amorphous Ga-Zn oxide (Ga:Zn = 2:1), O atom (bonded to 2 Ga and 1 Zn; 2.77 Å from the defect) (the lower in coupling of 2 such) at interstitial H (charge -1; as H on metal; nearest metals Ga at 1.6 Å, Ga at 2.7 Å, Zn at 3.0 Å, Zn at 3.0 Å and Ga at 3.1 Å)
functional: HSE06 on r2SCAN geometries
remark: such values missed their lab check; a learned potential made the glass; usually not the lowest form at this charge
C_Q(¹⁷O): 5.55 MHz

amorphous Ga2O3, O atom (bonded to 3 Ga; 3.67 Å from the defect) at an O vacancy (charge +2; the missing O was bonded to 3 Ga; nearest metals Ga at 1.9 Å, Ga at 1.9 Å, Ga at 2.0 Å, Ga at 3.1 Å and Ga at 3.2 Å)
functional: r2SCAN
remark: such values missed their lab check; a learned potential made the glass
C_Q(¹⁷O): 5.94 MHz
quadrupolar asymmetry parameter η_Q: 0.23

amorphous In-Ga oxide (In:Ga = 1:1), O atom (bonded to 2 In and 1 Ga at 1.97 to 2.06 Å), defect-free, quenched sample 5
functional: r2SCAN with semicore states
remark: such values missed their lab check; a learned potential made the glass
C_Q(¹⁷O): 4.10 MHz

amorphous InGaZnO4 quenched at 3 K/ps, O atom (bonded to 2 In and 1 Zn; 3.79 Å from the defect) at an O vacancy with one H 3.4 Å away (charge -1; as H on metal; the missing O was bonded to 2 Ga and 2 Zn; the metals nearest to the vacant site are Zn at 1.3 Å, Zn at 1.6 Å, Ga at 2.3 Å, In at 2.8 Å and Ga at 3.2 Å)
functional: HSE06 on r2SCAN geometries
remark: such values missed their lab check; a learned potential made the glass; it may ionize in a larger cell; metals trap two of the electrons, and in HSE06 such forms are almost never as stable as charge +1
C_Q(¹⁷O): 5.04 MHz

a-In–Ga–Zn–O with cation ratio In:Ga:Zn = 2:1:1, O atom (bonded to 1 In and 2 Ga; 3.49 Å from the defect) at an O vacancy holding one H (charge -1; as H on metal; the missing O was bonded to 1 In, 1 Ga and 1 Zn; nearest metals Ga at 1.5 Å, In at 1.9 Å, Zn at 2.4 Å, Ga at 3.4 Å and Ga at 3.6 Å)
functional: HSE06 on r2SCAN geometries
remark: such values missed their lab check; a learned potential made the glass; it may ionize in a larger cell; metals trap two of the electrons, and in HSE06 such forms are almost never as stable as charge +1
C_Q(¹⁷O): 5.33 MHz

a-In–Ga–Zn–O with cation ratio In:Ga:Zn = 2:3:1, O atom (bonded to 2 In, 1 Ga and 1 Zn at 1.89 to 2.33 Å), defect-free, melt-quenched sample 3
functional: r2SCAN with semicore states
remark: such values missed their lab check; a learned potential made the glass
C_Q(¹⁷O): 3.04 MHz

amorphous In-Ga-O with In:Ga = 1:2, O atom (bonded to 2 In and 1 Ga; 2.51 Å from the defect) at an O vacancy holding two H (charge +2; as one H on metal and a hydroxyl; the missing O was bonded to 1 In and 2 Ga; nearest metals Ga at 1.9 Å, In at 2.2 Å, Ga at 2.5 Å, Ga at 2.8 Å and Ga at 3.6 Å)
functional: LAK on r2SCAN geometries
remark: such values missed their lab check; a learned potential made the glass
C_Q(¹⁷O): -3.58 MHz

amorphous Ga-Zn oxide (Ga:Zn = 1:5), O atom (bonded to 4 Zn at 1.94 to 2.12 Å), defect-free, quenched sample 6
functional: LAK on r2SCAN geometries
remark: such values missed their lab check; a learned potential made the glass; the sign means little, as η is near 1
C_Q(¹⁷O): 1.29 MHz

amorphous Ga-Zn-O with Ga:Zn = 1:1, O atom (bonded to 2 Ga and 1 Zn at 1.82 to 1.93 Å), defect-free, melt-quenched sample 5
functional: LAK on r2SCAN geometries
remark: such values missed their lab check; a learned potential made the glass; the sign means little, as η is near 1
C_Q(¹⁷O): 4.40 MHz

amorphous In-Zn-O with In:Zn = 1:3, O atom (bonded to 2 In and 2 Zn; 3.32 Å from the defect) at an O vacancy (charge +2; the missing O was bonded to 1 In and 3 Zn; nearest metals Zn at 2.1 Å, Zn at 2.1 Å, In at 2.5 Å, Zn at 2.8 Å and In at 3.3 Å)
functional: r2SCAN
remark: such values missed their lab check; a learned potential made the glass
C_Q(¹⁷O): -2.56 MHz
quadrupolar asymmetry parameter η_Q: 0.28

amorphous In-Zn-O with In:Zn = 2:1, O atom (bonded to 2 In and 1 Zn; 2.98 Å from the defect) at an O vacancy holding one H (charge -1; as H on metal; the missing O was bonded to 3 In; nearest metals In at 1.7 Å, In at 2.3 Å, In at 2.5 Å, In at 3.0 Å and In at 3.0 Å)
functional: LAK on r2SCAN geometries
remark: such values missed their lab check; a learned potential made the glass; the structure isn't a minimum in HSE06; it may ionize in a larger cell; metals trap two of the electrons, and in HSE06 such forms are almost never as stable as charge +1
C_Q(¹⁷O): 4.23 MHz

amorphous In-Ga-O with In:Ga = 3:1, O atom (bonded to 1 In and 2 Ga; 3.83 Å from the defect) at interstitial H (charge -1; as a hydroxyl; nearest metals In at 2.5 Å, In at 2.6 Å, In at 2.8 Å, In at 3.0 Å and In at 3.3 Å)
functional: LAK on r2SCAN geometries
remark: such values missed their lab check; a learned potential made the glass; it may ionize in a larger cell; metals trap two of the electrons, and in HSE06 such forms are almost never as stable as charge +1
C_Q(¹⁷O): 4.78 MHz

a-In–Ga–Zn–O with cation ratio In:Ga:Zn = 3:1:1, O atom (bonded to 2 In and 1 Ga; 3.59 Å from the defect) at interstitial H (charge -1; as H on metal; nearest metals In at 1.9 Å, In at 2.2 Å, Ga at 2.8 Å, Zn at 2.9 Å and In at 2.9 Å)
functional: LAK on r2SCAN geometries
remark: such values missed their lab check; a learned potential made the glass; usually not the lowest form at this charge
C_Q(¹⁷O): 4.76 MHz

amorphous In-Ga-Zn oxide (In:Ga:Zn = 1:3:6), O atom (bonded to 4 Zn; 3.30 Å from the defect) at an O vacancy (charge 0; the missing O was bonded to 2 Ga and 1 Zn; nearest metals Ga at 1.0 Å, Ga at 2.0 Å, Zn at 2.4 Å, Zn at 3.1 Å and Zn at 3.6 Å)
functional: LAK on r2SCAN geometries
remark: such values missed their lab check; a learned potential made the glass
C_Q(¹⁷O): -0.89 MHz

amorphous In-Ga-O with In:Ga = 1:5, O atom (bonded to 3 In and 1 Ga; 3.18 Å from the defect) at an O vacancy holding two H (charge +2; as one H on metal and a hydroxyl; the missing O was bonded to 3 Ga; nearest metals Ga at 1.9 Å, Ga at 2.2 Å, Ga at 2.3 Å, In at 3.5 Å and Ga at 3.7 Å)
functional: HSE06 on r2SCAN geometries
remark: such values missed their lab check; a learned potential made the glass
C_Q(¹⁷O): -2.35 MHz

amorphous In-Ga oxide (In:Ga = 2:1), O atom (bonded to 3 In; 3.38 Å from the defect) at interstitial H (charge -1; as H on metal; nearest metals Ga at 1.6 Å, In at 2.3 Å, In at 2.9 Å, In at 3.5 Å and In at 3.6 Å)
functional: LAK on r2SCAN geometries
remark: such values missed their lab check; a learned potential made the glass; usually not the lowest form at this charge; includes a lasting rearrangement of the glass
C_Q(¹⁷O): 3.42 MHz

a-In–Ga–Zn–O with cation ratio In:Ga:Zn = 3:2:1, O atom (bonded to 3 In and 1 Ga at 1.87 to 2.32 Å), defect-free, melt-quenched sample 7
functional: r2SCAN with semicore states
remark: such values missed their lab check; a learned potential made the glass
C_Q(¹⁷O): 4.35 MHz

a-In–Ga–Zn–O with cation ratio In:Ga:Zn = 5:1:3, O atom (bonded to 3 In and 1 Zn; to 4 In and 1 Zn without the defect; 3.01 Å from the defect) at an O vacancy (charge 0; the missing O was bonded to 2 In and 2 Zn; nearest metals Zn at 1.5 Å, In at 1.9 Å, In at 2.0 Å, Zn at 2.9 Å and Zn at 3.5 Å)
functional: r2SCAN
remark: such values missed their lab check; a learned potential made the glass; the structure isn't a minimum in HSE06
C_Q(¹⁷O): 2.92 MHz
quadrupolar asymmetry parameter η_Q: 0.38

amorphous Ga-Zn oxide (Ga:Zn = 5:1), O atom (bonded to 1 Ga and 2 Zn at 1.81 to 1.96 Å), defect-free, quenched sample 6
functional: LAK on r2SCAN geometries
remark: such values missed their lab check; a learned potential made the glass
C_Q(¹⁷O): 5.02 MHz

a-In–Ga–Zn–O with cation ratio In:Ga:Zn = 2:1:3, O atom (bonded to 1 In, 1 Ga and 2 Zn at 1.86 to 2.26 Å), defect-free, melt-quenched sample 3
functional: r2SCAN with semicore states
remark: such values missed their lab check; a learned potential made the glass
C_Q(¹⁷O): -2.07 MHz

a-In–Ga–Zn–O with cation ratio In:Ga:Zn = 1:1:2, O atom (bonded to 3 In at 2.05 to 2.07 Å), defect-free, melt-quenched sample 7
functional: r2SCAN with semicore states
remark: such values missed their lab check; a learned potential made the glass
C_Q(¹⁷O): 4.91 MHz

a-In–Ga–Zn–O with cation ratio In:Ga:Zn = 1:4:1, O atom (bonded to 2 Ga and 1 Zn; 2.55 Å from the defect) at interstitial H (charge -1; as H on metal; nearest metals Zn at 1.7 Å, In at 1.8 Å, Ga at 2.8 Å, Ga at 2.9 Å and Ga at 3.4 Å)
functional: HSE06 on r2SCAN geometries
remark: such values missed their lab check; a learned potential made the glass; usually not the lowest form at this charge
C_Q(¹⁷O): 4.52 MHz

amorphous In-Zn-O with In:Zn = 1:2, O atom (bonded to 2 In and 2 Zn at 1.99 to 2.26 Å), defect-free, melt-quenched sample 5
functional: LAK on r2SCAN geometries
remark: such values missed their lab check; a learned potential made the glass
C_Q(¹⁷O): -1.50 MHz

amorphous In-Ga-Zn oxide (In:Ga:Zn = 5:1:6), O atom (bonded to 2 In and 2 Zn; 2.73 Å from the defect) at an O vacancy with one H 3.7 Å away (charge -1; as H on metal; the missing O was bonded to 2 In and 2 Zn; the metals nearest to the vacant site are Zn at 1.8 Å, In at 2.0 Å, Zn at 2.3 Å, In at 2.7 Å and In at 3.4 Å)
functional: LAK on r2SCAN geometries
remark: such values missed their lab check; a learned potential made the glass; it may ionize in a larger cell; metals trap two of the electrons, and in HSE06 such forms are almost never as stable as charge +1
C_Q(¹⁷O): -1.71 MHz

amorphous In-Ga-Zn oxide (In:Ga:Zn = 2:1:2), O atom (bonded to 1 In and 2 Ga; 3.43 Å from the defect) at an O vacancy (charge +2; the missing O was bonded to 2 In and 1 Ga; nearest metals Ga at 2.0 Å, In at 2.4 Å, In at 2.4 Å, Zn at 3.1 Å and Ga at 3.3 Å)
functional: HSE06 on r2SCAN geometries
remark: such values missed their lab check; a learned potential made the glass
C_Q(¹⁷O): 5.32 MHz

a-In–Ga–Zn–O with cation ratio In:Ga:Zn = 1:3:2, O atom (bonded to 2 Ga and 1 Zn; 3.55 Å from the defect) at interstitial H (charge +1; as a hydroxyl; nearest metals Ga at 2.4 Å, Zn at 2.6 Å, In at 3.0 Å, Ga at 3.1 Å and Zn at 3.3 Å)
functional: LAK on r2SCAN geometries
remark: such values missed their lab check; a learned potential made the glass
C_Q(¹⁷O): -3.48 MHz

amorphous In-Zn oxide (In:Zn = 1:5), O atom (bonded to 1 In and 2 Zn; 2.54 Å from the defect) at interstitial H (charge -1; as H on metal; nearest metals In at 1.8 Å, Zn at 1.8 Å, Zn at 2.8 Å, Zn at 2.9 Å and Zn at 3.0 Å)
functional: HSE06 on r2SCAN geometries
remark: such values missed their lab check; a learned potential made the glass; usually not the lowest form at this charge
C_Q(¹⁷O): 3.15 MHz

amorphous Ga-Zn-O with Ga:Zn = 1:2, O atom (bonded to 1 Ga and 3 Zn; 2.55 Å from the defect) at an O vacancy (charge 0; the missing O was bonded to 1 Ga and 3 Zn; nearest metals Ga at 1.4 Å, Zn at 1.6 Å, Zn at 2.2 Å, Zn at 2.3 Å and Zn at 3.2 Å)
functional: HSE06 on r2SCAN geometries
remark: such values missed their lab check; a learned potential made the glass
C_Q(¹⁷O): 3.11 MHz

In2O3 in the amorphous state, O atom (bonded to 4 In; 3.37 Å from the defect) at an O vacancy holding one H (charge +1; as H on metal; the missing O was bonded to 4 In; nearest metals In at 2.0 Å, In at 2.4 Å, In at 2.5 Å, In at 2.6 Å and In at 3.4 Å)
functional: HSE06 on r2SCAN geometries
remark: such values missed their lab check; a learned potential made the glass; the sign means little, as η is near 1
C_Q(¹⁷O): 1.28 MHz